Task: estimate the rSCAN result for Zr3Ti3Hg2 (#155) (+2% biaxial (10-10) strain at constant perpendicular cell length).
Answer: DOS within ~0.2 eV of E_F 0.725 states/eV per atom

Task: estimate the PBEsol result for Cr3Fe3Ge2 (Amm2) (+3% shear strain between [100] and [010]).
Answer: DOS within ~0.2 eV of E_F 0.928 states/eV per atom, spin polarization near E_F 0.62 %, largest atomic spin magnetic moment 1.941 Bohr magnetons, strain-induced change in total energy 2.030 meV/atom and τ 1.810 GPa

Q: What does PBEsol give for PbAl2SnO6 (#225)?
A: The DOS within ~0.2 eV of E_F is 0.455 states/eV per atom.

Task: estimate the PBEsol result for SnSb (tin antimonide) (#123).
Answer: DOS within ~0.2 eV of E_F 0.558 states/eV per atom